## Ra2CdAs2 (Cmc21)
r²SCAN+rVV10 results
computed minimum direct energy gap: 0.46 eV
computed E_g^SOC: 0.41 eV

## Nb4ZnTe8 (#216)
HSE results
computed minimum direct energy gap: 0.77 eV

## Rb3FrS2 (#115)
HSE results
computed minimum direct energy gap: 2.73 eV
computed E_g^SOC: 2.53 eV
computed SOC-corrected minimum direct gap: 2.69 eV

## C8H9ClN4O (#2)
HSE results
computed minimum direct energy gap: 4.34 eV
computed E_g^SOC: 4.34 eV

## Ca2CmTaO6 (#7)
HSE results
computed minimum direct energy gap: 5.71 eV
computed E_g^SOC: 4.86 eV

## PtAg3F8 (#21)
HSE results
computed minimum direct energy gap: 0.21 eV

## W2Sr3O9 (#15)
HSE results
computed minimum direct energy gap: 4.32 eV
computed E_g^SOC: 4.26 eV
computed SOC-corrected minimum direct gap: 4.27 eV

## HgIn4I2Cl2 (C2/m)
HSE results
computed minimum direct energy gap: 0.90 eV
computed E_g^SOC: 0.17 eV
computed SOC-corrected minimum direct gap: 0.78 eV

## V2HfBa3O9 (#5)
HSE results
computed minimum direct energy gap: 2.60 eV
computed E_g^SOC: 2.57 eV

## VMg3I8 (#166)
HSE results
computed minimum direct energy gap: 3.83 eV
computed E_g^SOC: 3.78 eV

## C3H3IO2 (Cmce)
HSE results
computed minimum direct energy gap: 3.62 eV
computed E_g^SOC: 3.36 eV
computed SOC-corrected minimum direct gap: 3.40 eV

## Y2CoRhO6 (P21/c)
r²SCAN+U results
computed minimum direct energy gap: 1.25 eV

## AgNiAuF6 (P-31c)
HSE results
computed minimum direct energy gap: 1.60 eV
computed E_g^SOC: 1.54 eV

## PbRaCl4 (#123)
HSE results
computed minimum direct energy gap: 4.68 eV
computed E_g^SOC: 3.79 eV
computed SOC-corrected minimum direct gap: 4.17 eV

## DyAsO4 (#141)
HSE results
remark: 4f levels left out
computed minimum direct energy gap: 6.08 eV

## VEuF6 (#148)
HSE results
computed minimum direct energy gap: 1.04 eV

## PuCr2Ba3O9 (#164)
HSE results
computed minimum direct energy gap: 2.28 eV

## Cs3CuF7 (P4/mbm)
HSE results
computed minimum direct energy gap: 0.45 eV

## Li3Sm2DySe6 (C2/m)
HSE results
remark: 4f levels left out
computed minimum direct energy gap: 2.81 eV

## BaHfSe2S (P4/mmm)
HSE results
computed minimum direct energy gap: 1.44 eV
computed E_g^SOC: 0.90 eV
computed SOC-corrected minimum direct gap: 1.21 eV

## CuK3Ge4 (#59)
HSE results
computed minimum direct energy gap: 1.64 eV
computed E_g^SOC: 1.34 eV

## URb2F6 (#63)
HSE results
computed minimum direct energy gap: 3.43 eV

## VU2S6 (#14)
HSE results
computed minimum direct energy gap: 0.51 eV

## TaAm2ScO6 (#14)
HSE results
computed minimum direct energy gap: 1.30 eV